Task: estimate the r2SCAN+U result for Mn3VO4 (Cmmm).
Answer: G 74 GPa and modulus of elasticity in tension 193 GPa

Q: What does r²SCAN give for NbMnP (Pnma)?
A: The G is 119 GPa and the modulus of elasticity in tension is 293 GPa.

Task: estimate the r²SCAN result for Sr₃SiO₅ (P4/ncc).
Answer: G 51 GPa and modulus of elasticity in tension 121 GPa

Q: What does r²SCAN give for YMgIr2CuZn (Cm)?
A: The G is 57 GPa and the modulus of elasticity in tension is 151 GPa.

Q: What does r²SCAN give for Ce₃HfO₈ (Pm3̄m)?
A: The G is 85 GPa and the modulus of elasticity in tension is 224 GPa.

Task: estimate the r2SCAN+U result for SrCa₂MnAsF₅ (P6₃mc).
Answer: G 32 GPa and modulus of elasticity in tension 84 GPa

Q: What does r²SCAN give for HfFe (Cmcm)?
A: The G is 21 GPa and the modulus of elasticity in tension is 60 GPa.

Task: estimate the r2SCAN+U result for RaMnFe₄O₈ (P31c).
Answer: G 55 GPa and modulus of elasticity in tension 147 GPa